DFT results

We ran MACE-MPA-0 (machine-learned potential) on ScIn3AlN5 (Imm2) (+1% biaxial strain in the (001) plane) and found that its average volume per atom is 15 Å3/atom.